ordered KSnP0.5Sb0.5 (P3m1), at the lattice parameters of Rb2Sn2PSb by DFT (r2SCAN) -> lowest optical phonon at the zone centre (negative if imaginary) 30.72 cm⁻¹
FeB-type HfSi (Pnma), +1.12% shear strain between [010] and [100] by PET-MAD-S 1.6 (machine-learned potential) -> lowest optical phonon at the zone centre (negative if imaginary) 107.1 cm⁻¹
Pb2GeSe2Te (P3m1), at the lattice parameters of Pb2SnSe2Te by DFT (LDA) -> lowest optical phonon at the zone centre (negative if imaginary) 41.64 cm⁻¹
CaPdNiP2 (I-4m2), [001] axis strained uniaxially by +2.4% by hybrid DFT (HSE06) -> lowest optical phonon at the zone centre (negative if imaginary) 87.03 cm⁻¹
BaCd2S3 (Immm), at the lattice parameters of BaSr2S3 by hybrid DFT (HSE06) -> lowest optical phonon at the zone centre (negative if imaginary) -160.6 cm⁻¹
ordered In0.25Ga0.75P (R3m), at the lattice parameters of InGa3As4 by PET-OMat-S (machine-learned potential) -> lowest optical phonon at the zone centre (negative if imaginary) 54.43 cm⁻¹
ZrVGe (P4/nmm) by DFT (PBEsol) -> lowest optical phonon at the zone centre (negative if imaginary) 122.8 cm⁻¹
RbCa2Cl5 (Immm) by DFT (r2SCAN) -> lowest optical phonon at the zone centre (negative if imaginary) 43.90 cm⁻¹, mean electronic relative permittivity 2.745, long-wavelength refractive index (mean over directions) 1.657
Ba2SmZrO6 (C2/m) by MACE-MPA-0 (machine-learned potential) -> lowest optical phonon at the zone centre (negative if imaginary) 48.91 cm⁻¹
Lu2BiTe (R-3m) by DFT (PBEsol) -> lowest optical phonon at the zone centre (negative if imaginary) 84.93 cm⁻¹
MgTaCo2 (P4/mmm), under biaxial strain of +1.6% in the (001) plane by DFT (PBEsol) -> lowest optical phonon at the zone centre (negative if imaginary) 138.7 cm⁻¹
ordered Mg0.25Cd0.75S0.5Se0.5 (R3m) by DFT (PBEsol) -> lowest optical phonon at the zone centre (negative if imaginary) 28.85 cm⁻¹
B2Al4N5As (P3m1) by hybrid DFT (HSE06) -> lowest optical phonon at the zone centre (negative if imaginary) 45.05 cm⁻¹
Ca6SnS8 (Fm-3m) by DFT (r2SCAN) -> lowest optical phonon at the zone centre (negative if imaginary) 100.8 cm⁻¹
BaY2O2 (I4/mmm) by DFT (r2SCAN) -> lowest optical phonon at the zone centre (negative if imaginary) 34.69 cm⁻¹
CaB2GeO6 (R-3) by vdW-DF2 -> lowest optical phonon at the zone centre (negative if imaginary) 180.4 cm⁻¹
TaCu3 (Pm-3m) by hybrid DFT (HSE06) -> lowest optical phonon at the zone centre (negative if imaginary) 88.67 cm⁻¹
AgSO4 (P-1), +1.5% biaxial strain in the (010) plane by DFT (PBEsol) -> lowest optical phonon at the zone centre (negative if imaginary) 64.51 cm⁻¹
ordered In0.5Al0.5P (I-42d), +3% biaxial strain in (001), no Poisson relaxation by PET-OMat-S (machine-learned potential) -> lowest optical phonon at the zone centre (negative if imaginary) 86.17 cm⁻¹
TaPt4 (I4/m) by DFT (PBEsol) -> lowest optical phonon at the zone centre (negative if imaginary) 101.2 cm⁻¹
In2TaAsO8 (Cmmm) by HISS -> lowest optical phonon at the zone centre (negative if imaginary) -40.12 cm⁻¹
ZrN (P-62m), +2.4% biaxial strain in (0001), no Poisson relaxation by DFT (PBEsol) -> lowest optical phonon at the zone centre (negative if imaginary) 122.4 cm⁻¹
CdTiTeO6 (P312), at the lattice parameters of MgTiTeO6 by DFT (r2SCAN) -> lowest optical phonon at the zone centre (negative if imaginary) 75.91 cm⁻¹, mean electronic relative permittivity 4.517, long-wavelength refractive index (mean over directions) 2.125, birefringence (extraordinary less ordinary index) -0.277
Mg2PtAg (Cmmm) by DFT (PBEsol) (remark: doubtful: it relaxed to a cell whose proportions differ from the given one's by over 8%) -> lowest optical phonon at the zone centre (negative if imaginary) 11.08 cm⁻¹